Simulation summary

Within revPBE0, HfZr$_{2}$Pt$_{4}$Bi$_{4}$ (I$\bar{4}$2m, no. 121) is found to have a calculated band gap of 1.24 eV. Within DFT-PBEsol, Na3CaYS4 (P-43m) (on the lattice of Na3CaYSe4) is found to have a calculated band gap of 2.54 eV. SrHOCl (P63mc) (+1.5% biaxial strain in the (11-20) plane) was studied in MS-PBEl (remark: doubtful), where its hole mass (harmonic mean over directions) equals 2.364 m_e. LiAu$_{2}$ (Fd$\bar{3}$m, no. 227) (in the unit cell of LiPt$_{2}$) was studied in DFT (LDA) (remark: without LO-TO splitting), where its highest zone-center phonon equals 348 cm⁻¹. Within DFT-r2SCAN, CsRbMgI4 (Cmmm) is found to have a formation energy of -1.65 eV per atom. Within DFT-r2SCAN, Hg$_{4}$Zn$_{3}$Te$_{7}$ (R3m, no. 160) (R3m ordered phase, 14% dissimilar pairs) is found to have a formation energy of -0.33 eV per atom. C$_{10}$H$_{24}$P$_{2}$O$_{4}$ (C2/m, no. 12) was studied in rVV10 (remark: doubtful), where its hole mass (harmonic mean over directions) equals 3.119 m_e. Within DFT-r2SCAN, LaSrO$_{2}$Br (I4mm, no. 107) is found to have an electron effective mass of 0.49 electron masses.